- chalcopyrite CdSiAs2, gap: HSE06, wavelength: 589, thickness: 500: an independent-particle absorption spectrum with spin-orbit coupling (r²SCAN, with HSE06's shift) theoretical blueshift of the optical absorption onset from the electronic band gap, spin–orbit effects included 0.18 eV, refractive index n at 589 nm (with SOC) 3.95, birefringence at 589 nm with SOC 0.005
- LaCuOTe [P4/nmm], gap: HSE06, wavelength: 589, thickness: 500: an independent-particle absorption spectrum with spin-orbit coupling (r²SCAN, with HSE06's shift) theoretical blueshift of the optical absorption onset from the electronic band gap, spin–orbit effects included 0.28 eV, refractive index n at 589 nm (with SOC) 3.02, birefringence at 589 nm with SOC 0.159